{"formula": "gaseous [Pb(OtBu)2]2", "xc": "PBE0-D3(BJ)", "shortest Pb-O distance (centre to ligand) [Å]": 2.130, "longest Pb-O distance (centre to ligand) [Å]": 2.312, "intrinsic atomic orbital charge on the central Pb [e]": 0.95, "Bader charge on the central Pb [e]": 1.34, "distance between the two central atoms [Å]": 3.428}
{"formula": "gaseous [Pb(OiPr)2]2", "xc": "PBE0-D3(BJ)", "shortest Pb-O distance (centre to ligand) [Å]": 2.101, "longest Pb-O distance (centre to ligand) [Å]": 2.286, "intrinsic atomic orbital charge on the central Pb [e]": 0.95, "Bader charge on the central Pb [e]": 1.30, "distance between the two central atoms [Å]": 3.664}